Simulation summary

scission of surface-bound Ru(CH<sub>2</sub>CHCH<sub>2</sub>)(CH<sub>2</sub>CCH<sub>2</sub>) into surface-bound Ru(CH<sub>2</sub>CHCH<sub>2</sub>) and CH<sub>2</sub>CCH<sub>2</sub> on Ru(0001)
functional: r2SCAN+rVV10//rev-vdW-DF2
remark: this method puts whole depositions too far uphill
surface reaction energy ΔE, each adsorbate in its own cell: 0.26 eV

the reaction Ni(CH2CHCH2)* → Ni* + CH2CHCH2* on Al/Ni-terminated NiAl(110)
functional: rev-vdW-DF2
remark: this method puts whole depositions too far uphill
surface reaction energy ΔE, each adsorbate in its own cell: 0.85 eV

the reaction SiClI2* → SiClI* + I* on Co/Si-terminated CoSi(100)
functional: r2SCAN+rVV10//rev-vdW-DF2
remark: not checked against measurements; the slab's lower magnetic state isn't used
surface reaction energy ΔE, each adsorbate in its own cell: -0.17 eV

reaction Ru(EtCp)2* → Ru(cyclo[C(CHCH3)CHCHCHCH])(EtCp)* + H* on Ru/Si-terminated CsCl-type RuSi(110)
functional: rev-vdW-DF2
remark: this method puts whole depositions too far uphill
surface reaction energy ΔE, each adsorbate in its own cell: 0.26 eV

Ge(100)-(2×1) passivated with one Cl per dimer atom (two per dimer), etch step (*Ge)GeCl3 + *Ge-Cl → *Ge-*Ge + GeCl4(g), where the two that stay were already bonded before the step (GeCl4 leaving, with a neighbour's Cl; once the site has reacted with 2 HCl), 1.28 nm² surface cell
functional: HSE06-D3(BJ)//r2SCAN+rVV10
remark: r2SCAN+rVV10 missed its lab check on desorption; includes the strain of a crowded layer
ΔE<sub>rxn</sub> (to separated products): 1.35 eV
ΔE<sub>des</sub> of the gaseous product: 0.49 eV

CH<sub>3</sub>CNHCH<sub>2</sub>(ads) → CH<sub>3</sub>CNCH<sub>2</sub>(ads) + H(ads) on NiSi(111) with mixed Ni/Si termination
functional: rev-vdW-DF2
remark: not checked against measurements
surface reaction energy ΔE, each adsorbate in its own cell: -0.41 eV

dissociation of adsorbed CH<sub>2</sub>C(O)CHC(C)O into adsorbed CHC(O)CHC(C)O and H on Mo(111)
functional: r2SCAN+rVV10//rev-vdW-DF2
remark: not checked against measurements
surface reaction energy ΔE, each adsorbate in its own cell: 0.09 eV

Nb(110) + 3.3 Cl nm⁻² (terrace), etch step *NbCl2 + *Cl → NbCl3(g) (the Nb is an adatom, and takes Cl from the terrace), 1.23 nm² surface cell
functional: r2SCAN+rVV10
remark: not checked against measurements; the open-shell product is less sure
ΔE<sub>rxn</sub> (to separated products): 5.67 eV
ΔE<sub>des</sub> of the gaseous product: 5.13 eV
E<sub>des</sub> of the product from its lowest-energy adsorbed state found: 5.35 eV

amorphous SiO2 with 4.1 OH per nm², reaction [C5H13O2Si]* + Mo(cht)(CO)3 → [C5H13O2Si]Mo(cht)(CO)2* + CO (Mo(cht)(CO)3 = tricarbonyl(cycloheptatriene)molybdenum) at a full inhibitor layer of trimethoxy(propyl)silane (bound by Si(nPr)(OMe)3 + H* → SiC5H13O2* + CH4O; 2.8 per nm²), less one molecule per cell,, 1.45 nm² cell
functional: r2SCAN+rVV10
remark: not checked against measurements; one patch of a glass that a learned potential made; the slab has a lower form
E(adsorbed products) − E(separated reactants): 0.72 eV
ΔE, separated reactants → separated products: 0.84 eV

scission of surface-bound CCCHCH(O)O into surface-bound CHCC and HCOO on W(110)
functional: rev-vdW-DF2
remark: not checked against measurements
surface reaction energy ΔE, each adsorbate in its own cell: 0.17 eV

amorphous Si3N4 with 4.3 NH2 and 4.3 NH per nm², reaction Ru(chd)(CO)3 → RuC9H8O3(NH2)* (in which the surface's Si-N bond parts, with what it took from the surface in brackets; Ru(chd)(CO)3 = tricarbonyl(1,3-cyclohexadiene)ruthenium) at a full inhibitor layer of acetylacetone (enol) (bound by Hacac + NH2* → C5H7O2* + NH3; 3.4 per nm²), less one molecule per cell,, 1.16 nm² cell
functional: optB88-vdW//r2SCAN+rVV10
remark: not checked against measurements; its edge-sharing tetrahedra may be unusually reactive; one patch of a glass that a learned potential made; the slab has a lower form
E(adsorbed products) − E(separated reactants): 0.15 eV

the reaction SiCl3CH2CHCH2* → CH2CHCH2* + SiCl3* on Si-terminated MnP-type RhSi(011) (axes b < a < c)
functional: rev-vdW-DF2
remark: not checked against measurements
surface reaction energy ΔE, each adsorbate in its own cell: -0.79 eV

bare AlN(10-10) slab, etch step HCl(g) → Cl (on 1 Al) + H (on 1 N) (HCl splitting its H-Cl bond, starting over Al and N), 0.93 nm² surface cell
functional: HSE06-D3(BJ)//r2SCAN+rVV10
remark: not checked against measurements
product energy relative to the separated reactants: -3.33 eV
energy of the same dissociation (from the separated reactants to its lowest product found, which may be bonded otherwise than in the equation): -3.56 eV

dissociation of adsorbed CH<sub>3</sub>C(CH)NC(CH<sub>3</sub>)(O)O into adsorbed CH<sub>3</sub>C(CH)NC(CH<sub>3</sub>)O and O on Cu(111)
functional: rev-vdW-DF2
remark: not checked against measurements
surface reaction energy ΔE, each adsorbate in its own cell: -0.69 eV

otherwise hydrogen-terminated Si(001) 2x1 surface, reaction SiHCl* → Si* + HCl(g) (elimination from an adsorbed fragment; the group's Cl leaves with one of its own H atoms) bridging neighbouring atoms of two dimers in one row (Si and Si), 2.36 nm² surface cell
functional: RPBE//r2SCAN+rVV10
remark: not checked against measurements; the reference surface relaxed to a lower form
reaction energy with products at infinite separation: 1.86 eV
ΔE<sub>r</sub> to the adsorbed product state, prior to desorption: 1.84 eV
energy of desorption of the gaseous product: 0.02 eV

the reaction Co(CH2CHCH2)* + O* → Co(CH2CHCH)* + OH* on Co(0001)
functional: RPBE//rev-vdW-DF2
remark: this method puts whole depositions too far uphill
surface reaction energy ΔE, each adsorbate in its own cell: 0.38 eV

amorphous Al<sub>2</sub>O<sub>3</sub> surface with an OH density of 7.2 nm⁻², reaction O-H* + CoCp2 → O-Co(C5H5)* + CpH (CoCp2 = bis(cyclopentadienyl)cobalt), 1.11 nm² supercell
functional: optB88-vdW//r2SCAN+rVV10
remark: not checked against measurements; one patch of a glass that a learned potential made; the slab has a lower form
E(adsorbed products) − E(separated reactants): -0.21 eV

Co(CH<sub>2</sub>CHCH<sub>2</sub>)(CO)<sub>3</sub>* → Co(CO)<sub>3</sub>* + CH<sub>2</sub>CHCH<sub>2</sub>* on Al/Co-terminated CoAl(110)
functional: rev-vdW-DF2
remark: this method puts whole depositions too far uphill
surface reaction energy ΔE, each adsorbate in its own cell: -3.07 eV

SiHF<sub>3</sub>* → SiF<sub>3</sub>* + H* on the Si-terminated NiSi<sub>2</sub>(111) surface
functional: rev-vdW-DF2
remark: not checked against measurements
surface reaction energy ΔE, each adsorbate in its own cell: -0.58 eV

the reaction SiH3Cl* → SiH2Cl* + H* on Si-terminated PtSi(011) (axes b < a < c)
functional: optB88-vdW//rev-vdW-DF2
remark: not checked against measurements
surface reaction energy ΔE, each adsorbate in its own cell: -1.24 eV

amorphous HfO<sub>2</sub> surface with an OH density of 6.7 nm⁻², reaction O-[C3H7Cl2Si]* + Hf(NMe2)4 → O-Hf(NMe2)3* + [C3H7Cl2Si]NMe2* (Hf(NMe2)4 = tetrakis(dimethylamido)hafnium) at a full inhibitor layer of trichloro(propyl)silane (bound by Si(nPr)Cl3 + H* → SiC3H7Cl2* + HCl; 2.5 per nm²), less one molecule per cell,, 1.19 nm² supercell
functional: ωB97M-V//r2SCAN+rVV10
remark: not checked against measurements; one patch of a glass that a learned potential made
E(adsorbed products) − E(separated reactants): -1.13 eV

amorphous SiOₓ with x = 1.75 (modelled as Si40O70), reaction Si-O + NH3 → Si-NH2 + H-O of one molecule with one Si-O bond, at one 1.63 Å bond picked for a low transition state, with the attacked Si bonded to 4 O, and the leaving O to 2 Si at an angle of 137° to the bond
functional: r2SCAN on r2SCAN+rVV10 geometries
remark: the same calculation in r2SCAN+rVV10 missed its lab check on reaction energies; the glass is a bond-switching model
product-state energy with the free molecule plus empty glass as the zero of energy (negative = more stable): 0.21 eV

dissociation of adsorbed PF<sub>2</sub>O into adsorbed PFO and F on Ir(111)
functional: r2SCAN+rVV10//rev-vdW-DF2
remark: not checked against measurements
surface reaction energy ΔE, each adsorbate in its own cell: 0.71 eV

Ta(CH<sub>3</sub>)<sub>3</sub>Cl<sub>2</sub>* + AlH<sub>2</sub>* -> Ta(CH<sub>3</sub>)<sub>3</sub>Cl* + AlH<sub>2</sub>Cl* on Al-terminated Al<sub>3</sub>Ta (110)
functional: optB88-vdW//rev-vdW-DF2
remark: this method puts whole depositions too far uphill; an adsorbed state has a lower form, perhaps behind a barrier
surface reaction energy ΔE, each adsorbate in its own cell: -2.19 eV

H-covered Si(001)-2×1, reaction BH3(g) + H* → BH2* + H2(g) (exchange with a surface group; the two bonds swap partners) at a surface Ge atom next to Si, 2.36 nm² cell
functional: rev-vdW-DF2//r2SCAN+rVV10
remark: not checked against measurements
energy of reaction between isolated reactants and isolated products: -0.22 eV

the reaction SiBr3I* → SiBr2I* + Br* on Si-terminated hexagonal MoSi2(10-11)
functional: rev-vdW-DF2
remark: not checked against measurements; the surface itself rearranges
surface reaction energy ΔE, each adsorbate in its own cell: -1.33 eV

dissociation of adsorbed CNH into adsorbed CN and H on Rh(111)
functional: optB88-vdW//rev-vdW-DF2
remark: not checked against measurements
surface reaction energy ΔE, each adsorbate in its own cell: 0.24 eV

the reaction Mo(N(CH3)2)2N* → Mo(N(CH3)2)N* + N(CH3)2* on Mo/N-terminated β-Mo2N(001)
functional: RPBE//rev-vdW-DF2
remark: this method puts whole depositions too far uphill
surface reaction energy ΔE, each adsorbate in its own cell: 0.61 eV

the reaction ScHCl2* → ScCl2* + H* on Al/Sc-terminated Al3Sc(111)
functional: RPBE//rev-vdW-DF2
remark: this method puts whole depositions too far uphill
surface reaction energy ΔE, each adsorbate in its own cell: -0.15 eV

bare TiN(100) slab, reaction IMe → C5H8N2* (in which its C bonds to the surface's N; IMe = 1,3-dimethylimidazol-2-ylidene), 1.16 nm² supercell
functional: rev-vdW-DF2//r2SCAN+rVV10
remark: not checked against measurements
E(adsorbed products) − E(separated reactants): -1.18 eV

otherwise clean GaAs(001)-β2(2×4), reaction C2H5* → H* + C2H4(g) (β-hydride elimination; the group's β H atom goes to a surface As atom that is bonded to its site) at a threefold atom at the trench's edge and the dimer atom that it bears (Ga-C2H5 and bare As), 2.55 nm² cell
functional: rev-vdW-DF2//r2SCAN+rVV10
remark: not checked against measurements
reaction energy with products at infinite separation: 1.44 eV
ΔE<sub>r</sub> to the adsorbed product state, prior to desorption: 1.17 eV
energy of desorption of the gaseous product: 0.28 eV

the reaction Al(C2H5)2Cl* → Al(C2H5)Cl* + C2H5* on Al-terminated γ-TiAl(110)
functional: RPBE//rev-vdW-DF2
remark: this method puts whole depositions too far uphill
surface reaction energy ΔE, each adsorbate in its own cell: -0.21 eV